Calculated properties

band alignment (HSE06, as a correction to r²SCAN) run on BaTa₂O₆ (barium metatantalate) in P3̄1m, (0001) surface (remark: edges about 2.6 eV deeper on a face of like energy) finished: HSE06 electron injection barrier from cubic SiC = 4.92 eV, HSE06 VBO for holes coming from cubic SiC = -1.19 eV, HSE06 barrier height min(Φe, Φh) from SiC (cubic) for the most stable surface orientation = -1.19 eV
band alignment (HSE06, as a correction to r²SCAN) run on Ga₄TiO₈(010) surface in C2/m, against: SiC finished: HSE06 electron injection barrier from cubic SiC = 0.63 eV, HSE06 VBO for holes coming from cubic SiC = 1.40 eV, HSE06 barrier height min(Φe, Φh) from SiC (cubic) = 0.63 eV
band alignment (HSE06, as a correction to r²SCAN) run on ScTaO₄ (scandium orthotantalate) in C2/c, (010) surface, atoms: as cut, against: SiC finished: HSE06 electron injection barrier from cubic SiC = 0.97 eV, HSE06 VBO for holes coming from cubic SiC = 2.23 eV, HSE06 barrier height min(Φe, Φh) from SiC (cubic) = 0.97 eV
band alignment (HSE06, as a correction to r²SCAN) run on M-type gadolinium orthotantalate(010) surface in C2/c finished: HSE06 electron injection barrier from cubic SiC = 1.62 eV, HSE06 VBO for holes coming from cubic SiC = 1.89 eV, HSE06 barrier height min(Φe, Φh) from SiC (cubic) for the most stable surface orientation = 1.62 eV
band alignment (HSE06, as a correction to r²SCAN) run on zinc gallium oxide spinel(100) surface finished: HSE06 electron injection barrier from cubic SiC = 1.17 eV, HSE06 VBO for holes coming from cubic SiC = 1.00 eV, HSE06 barrier height min(Φe, Φh) from SiC (cubic) for the most stable surface orientation = 1.00 eV
band alignment (HSE06, as a correction to r²SCAN) run on Zn₃O(SO₄)₂ (zinc oxysulphate) in Cmcm, (001) surface (remark: from the mean of two faces 0.8 eV apart; about 1.7 eV less on a face of like energy) finished: HSE06 electron injection barrier from cubic SiC = 1.81 eV
band alignment (HSE06, as a correction to r²SCAN) run on CaAl₂O₄ (calcium monoaluminate) in P2₁/m, (010) surface finished: HSE06 electron injection barrier from cubic SiC = 4.90 eV, HSE06 VBO for holes coming from cubic SiC = -0.24 eV, HSE06 barrier height min(Φe, Φh) from SiC (cubic) for the most stable surface orientation = -0.24 eV
band alignment (HSE06, as a correction to r²SCAN) run on scheelite gadolinium orthovanadate(001) surface finished: HSE06 electron injection barrier from cubic SiC = 0.58 eV, HSE06 VBO for holes coming from cubic SiC = 1.66 eV, HSE06 barrier height min(Φe, Φh) from SiC (cubic) for the most stable surface orientation = 0.58 eV